DFT results

PET-MAD-S 1.6 (machine-learned potential) run on KBaF3 (Pm-3m, cubic) finished: compression modulus = 48 GPa
DFT (PBEsol) run on Ca3AsI3 perovskite finished: compression modulus = 33 GPa